Simulation summary

compound & symmetry & functional & ΔE relative to P63/m [meV per atom] \\
\hline
willemite-II Si3N4 & I-43d, No. 220 & r2SCAN meta-GGA & 99.57 \\